First-principles data

NiRh3(001) slab in Cmcm by RPBE → adsorption energy of whole N2 in RPBE -0.27 eV
Zr2Co3Ga(10-12) slab in P6_3/mmc by RPBE → adsorption energy of whole N2 in RPBE -0.73 eV
Mg3Co2Ga7 in C2/c, (010) surface by RPBE → adsorption energy of whole N2 in RPBE -0.11 eV
Sc2SeS(01-12) slab in R3m by RPBE → adsorption energy of whole N2 in RPBE -1.37 eV
YCoAl(101) slab in Pnma by RPBE → adsorption energy of whole N2 in RPBE -1.12 eV
YNi2Zn3(30-31) slab in P6/mmm by RPBE → adsorption energy of whole N2 in RPBE -0.51 eV
WMo2B2 in Pmmn, (001) surface by RPBE → adsorption energy of whole N2 in RPBE -0.75 eV
SmCo2RuB2(111) slab in Cmmm by RPBE → adsorption energy of whole N2 in RPBE -0.90 eV
ScNi4Si(110) slab in Cmmm by RPBE → adsorption energy of whole N2 in RPBE -1.24 eV
La4AlTe3(100) slab in Pm-3m by RPBE → adsorption energy of whole N2 in RPBE -1.04 eV
LuCoSi in Pnma, (101) surface by RPBE → adsorption energy of whole N2 in RPBE -0.94 eV
LuRuAl(110) slab in Cmcm by RPBE → adsorption energy of whole N2 in RPBE -0.23 eV
Ba4ZnO in Cmcm, (100) surface by RPBE → adsorption energy of whole N2 in RPBE -0.77 eV
LaRuSi(001) slab in P4/nmm by RPBE → adsorption energy of whole N2 in RPBE -0.39 eV
MnFe5Al2(112) slab in P-4m2 by RPBE → adsorption energy of whole N2 in RPBE -0.42 eV
Sc2Ni2In in I41/amd, (001) surface by RPBE → adsorption energy of whole N2 in RPBE -0.94 eV
CaOs2B2 in Fddd, (111) surface by RPBE → adsorption energy of whole N2 in RPBE -1.20 eV
PrIr2B2(111) slab in Fddd by RPBE → adsorption energy of whole N2 in RPBE -0.19 eV
LiSm2Ni2(110) slab in P4/mbm by RPBE → adsorption energy of whole N2 in RPBE -0.98 eV
Sc2Co3Ga in P63/mmc, (10-12) surface by RPBE → adsorption energy of whole N2 in RPBE -0.89 eV
LaNiIn in Pnma, (210) surface by RPBE → adsorption energy of whole N2 in RPBE -0.35 eV
Ba6Mg2Bi(11-20) slab in P-62m by RPBE → adsorption energy of whole N2 in RPBE -1.42 eV
CeCoSi(101) slab in Pnma by RPBE → adsorption energy of whole N2 in RPBE -0.53 eV
La4Bi2O(001) slab in I4/mmm by RPBE → adsorption energy of whole N2 in RPBE -0.27 eV